DFT results

| crystal | symmetry | system | functional | remark | result |
|---|---|---|---|---|---|
| Zn3Mg3S4Se2 | P3m1 | - | HSE06 | - | theoretical largest spacing between adjacent energy levels near the Fermi level 3.076 eV; theoretical energy of the lowest unoccupied state relative to the highest occupied state 3.076 eV |
| Cu2V2O7 | Fdd2 | (010) surface, 10.2 Å film | r2SCAN+D3(BJ) | not the ground state | max. atomic spin moment m_s 0.686 Bohr magnetons |